Crystal	Symmetry	Case	Theory	Remark	Result
TaVO5	Pnma	Br_{O} (site 1 of 4), site fraction 1/20	LDA+U	-	net spin magnetization integrated over the cell 1 μB; maximum site-projected spin moment 0.779 μB
NiHgF6	R-3	V_{Ni} (q = 0), supercell of 32 atoms	r2SCAN-L	-	net spin magnetization integrated over the cell 2 μB; maximum site-projected spin moment 0.167 μB
Sr3V2O5H2	Immm	N_{O} (site 1 of 3), 20% N doping	DFT-HSE06	not the ground state	net spin magnetization integrated over the cell 3 μB; maximum site-projected spin moment 1.250 μB
Rh3CoGa4	P4/mmm	V_{Rh} (q = 0) (14-fold site), supercell of 32 atoms	DFT-PBEsol	doubtful	net spin magnetization integrated over the cell 1.672 μB
ZrSiO4	I41/amd	Be substituting for Si, 25% Be	r2SCAN+rVV10	-	net spin magnetization integrated over the cell 2 μB; maximum site-projected spin moment 0.352 μB
Na2LiCoH6	P-3m1	Co_{Li} (q = 0), supercell of 60 atoms	DFT-r2SCAN	-	net spin magnetization integrated over the cell 2 μB; maximum site-projected spin moment 1.599 μB
SnZnSSe	-	Br substituting for Se in a sheet, 25% Br	DFT-r2SCAN	-	net spin magnetization integrated over the cell 1 μB; maximum site-projected spin moment 0.161 μB
hexagonal diamond elemental silicon	-	Au_{Si}, site fraction 1/48	r2SCAN+rVV10	-	net spin magnetization integrated over the cell 1 μB; maximum site-projected spin moment 0.081 μB
ordered Mg0.5Zn0.5S	I-42d	V_{Zn} (q = 0), supercell of 32 atoms	DFT-PBEsol	doubtful: the moment doesn't fit the electron count, so bands are partly filled on this k-mesh	net spin magnetization integrated over the cell 1.772 μB; maximum site-projected spin moment 0.250 μB
Ba2NH	R3m	O substituting for N, 1 in 7	B3LYP	doubtful	net spin magnetization integrated over the cell 0.250 μB; maximum site-projected spin moment 0.005 μB
Zr2TiGeO8	Cmm2	neutral Zr vacancy (site 2 of 2), 24-atom cell	PBEsol+SOC	-	net spin magnetization integrated over the cell 4 μB; maximum site-projected spin moment 0.895 μB; maximum absolute local orbital moment 0.002 μB
BaSrSi	F-43m	V_{Ba} (q = 0), supercell of 24 atoms	N12	doubtful	net spin magnetization integrated over the cell 1.998 μB
wurtzite zinc monoxide	P63mc	Pt_{Zn}, site fraction 1/18	DFT-r2SCAN	-	net spin magnetization integrated over the cell 2 μB; maximum site-projected spin moment 1.050 μB
BeCd3Zn2Te6	P1	Mn_{Zn} (site 1 of 2), site fraction 1/4	r2SCAN+rVV10	-	net spin magnetization integrated over the cell 5 μB; maximum site-projected spin moment 4.479 μB
Fr2Na3Br5	C2/m	O_{i} (q = 0), supercell of 30 atoms	DFT (LDA)	-	net spin magnetization integrated over the cell 2 μB
YFe4As2	P42/mnm	Ge_{As}, site fraction 1/8	SOGGA	doubtful	net spin magnetization integrated over the cell 35.3 μB
L12 VPt3	-	Y_{V}, site fraction 1/8	DFT-HSE06	doubtful	net spin magnetization integrated over the cell 7.865 μB
cinnabar-type mercury(II) telluride	-	Mo_{Hg}, site fraction 1/12	DFT-PBEsol	doubtful	net spin magnetization integrated over the cell 2.001 μB
Ca2FeN2	C2/m	S substituting for N (next to 2 Fe), 1 in 12	optB88-vdW	not the ground state	net spin magnetization integrated over the cell 11.57 μB
ScOBr	-	neutral Br vacancy in a sheet, 24-atom cell	BLYP	-	net spin magnetization integrated over the cell 1 μB; maximum site-projected spin moment 0.196 μB
In2Si2O7 (indium pyrosilicate)	C2/m	B_{Si}, site fraction 1/8	PBEsol+U+SOC	-	net spin magnetization integrated over the cell 1 μB; maximum site-projected spin moment 0.525 μB; maximum absolute local orbital moment 0.002 μB
BaMnS2O8	R-3	H_{i} (q = 0), supercell of 36 atoms	DFT-PBEsol	-	net spin magnetization integrated over the cell 14 μB; maximum site-projected spin moment 4.125 μB
InGa3Al2N6	P2	V_{Ga} (q = 0) (site 2 of 2), supercell of 24 atoms	PBEsol+SOC	-	net spin magnetization integrated over the cell 3 μB; maximum site-projected spin moment 0.474 μB; maximum absolute local orbital moment 0.001 μB
MoSi2-type Au2Al	-	Mo_{Al}, site fraction 1/9	DFT-r2SCAN	doubtful	net spin magnetization integrated over the cell 1.306 μB
AlSb (aluminium antimonide)	F-43m	vanadium dopant on an Al site, site fraction 1/16	r2SCAN+rVV10	-	net spin magnetization integrated over the cell 2 μB; maximum site-projected spin moment 2.165 μB
tetragonal PbTiO3	P4mm	Cu substituting for Ti, 1 in 8	PBEsol+U	doubtful: the moment doesn't fit the electron count, so bands are partly filled on this k-mesh	net spin magnetization integrated over the cell 2.852 μB; maximum site-projected spin moment 0.888 μB
lithium niobite (LiNbO2)	-	Mn_{Li}, 25% Mn doping	AM05	-	net spin magnetization integrated over the cell 4 μB; maximum site-projected spin moment 3.796 μB
Sr2CoReO6	P21/c	Co_{Sr} (q = 0), supercell of 40 atoms	r2SCAN+rVV10	not the ground state; doubtful	net spin magnetization integrated over the cell 11 μB; maximum site-projected spin moment 2.588 μB
La2CoCrO6	R-3	V_{La} (q = 0), supercell of 40 atoms	SOGGA	-	net spin magnetization integrated over the cell 8.997 μB; maximum site-projected spin moment 2.101 μB
BaLaNO	R3m	Ba_{La} (q = 0), supercell of 28 atoms	DFT-PBEsol	doubtful: the moment doesn't fit the electron count, so bands are partly filled on this k-mesh	net spin magnetization integrated over the cell 0.554 μB; maximum site-projected spin moment 0.079 μB
Mg2GeSe4	I-42m	V_{Mg} (q = 0), supercell of 35 atoms	PBEsol+D3(BJ)	-	net spin magnetization integrated over the cell 1.997 μB; maximum site-projected spin moment 0.154 μB
CaInCl3	Cmcm	Zn_{In}, site fraction 1/6	r2SCAN+rVV10	-	net spin magnetization integrated over the cell 1 μB; maximum site-projected spin moment 0.387 μB